DFT results

formula & symmetry & method & net magnetic moment μ [Bohr magnetons per atom] \\
\hline
trigonal Fe$_{8}$Mo$_{3}$Ta & P3m1 & DFT (r2SCAN) & 1.74 \\
orthorhombic Al$_{12}$NiFe & Amm2 & DFT (r2SCAN) & 0.01 \\
orthorhombic FeMgGe & Pnma & DFT (r2SCAN) & 0.00 \\
orthorhombic CoLaSi$_{2}$ & Cmcm & DFT (r2SCAN) & 0.00 \\
tetragonal V$_{5}$NbSb$_{2}$ & P-4m2 & DFT (r2SCAN) & 0.00 \\
MnSb3(PO4)4 & Pm & r2SCAN+U & 0.18 \\
orthorhombic VSnS$_{3}$ & Pnma & r2SCAN+rVV10 & 0.24 \\
tetragonal Sn$_{2}$MnHf$_{5}$ & I4/mcm & DFT (r2SCAN) & 0.07 \\
trigonal Ni$_{2}$MgK$_{3}$F$_{9}$ & P-3m1 & r2SCAN+U & 0.00 \\
AcCuPuO6 & C2 & r2SCAN+U & 0.00 \\
tetragonal Pd$_{6}$MnCr & P4/mmm & DFT (r2SCAN) & 0.00 \\
monoclinic Ba$_{2}$CoO$_{6}$H$_{6}$ & P2$_{1}$/c & r2SCAN+U & 0.00 \\
ordered Rb$_{1.5}$K$_{0.5}$PdAs & No. 6 & r2SCAN+rVV10 & 0.13 \\
rhombohedral CrTi$_{4}$C$_{5}$ & R-3m & DFT (r2SCAN) & 0.00 \\
monoclinic Fe$_{2}$Ca$_{9}$N$_{8}$ & C2/m & DFT (r2SCAN) & 0.00 \\
Li3IrF7 & Cm & DFT (r2SCAN) & 0.09 \\
CsYbInTe3 & Cmcm & r2SCAN+rVV10 & 0.02 \\
K3LiIr2O9 & P63/mmc & DFT (r2SCAN) & 0.00 \\
monoclinic CuAl$_{2}$O$_{4}$ (copper aluminate) & Cm & r2SCAN+U & 0.04 \\
K5CrO4F2 & Amm2 & r2SCAN+U & 0.08 \\
La6Ag2N & P21/c & DFT (r2SCAN) & 0.08 \\
monoclinic EuPS$_{3}$ & P2$_{1}$/c & DFT (r2SCAN) & 1.40 \\
tetragonal Rh$_{6}$CrTa & P4/mmm & DFT (r2SCAN) & 0.00 \\
orthorhombic MnCrTi & Imma & DFT (r2SCAN) & 0.29 \\